Computed values

Crystal	Symmetry	Method	Theoretical excess of the least direct gap over the band gap by DD-RSH-CAM [eV]
La₂Sn₂O₇	#14	DD-RSH-CAM with spin-orbit coupling	0.00